With DFT-PBEsol, we obtain for grain boundary diffusion of Ge along the Σ5 (210)[001] symmetric tilt grain boundary in fcc Rh (remark: the same calculation in r2SCAN missed its lab check) a migration barrier of the Ge_Rh–V_Rh complex in the [001] direction of 1.13 eV, a migration barrier of the Ge_Rh–V_Rh complex in the [1-20] direction of 1.68 eV and an Em of the Ge interstitial/interstitialcy along [001] of 1.23 eV.